We ran RPBE on Fe3Al2Si4 (iron aluminum silicide) (Cmcm) and found that its formation energy per atom is -0.4 eV/atom.
When Cs3Sb2Br9 (cesium antimony bromide) (P-3m1) is calculated with DFT (LDA), the formation energy per atom is -1.2 eV/atom.